Computed values

With r²SCAN, we obtain for LaCoC2 (space group P41) an interband ε2 (3 eV) of 11 and an interband ε2 (5 eV) of 5.6.
Calculations on Mn4OF6 (space group P6_3mc) with HSE yield a computed band gap of 3.99 eV.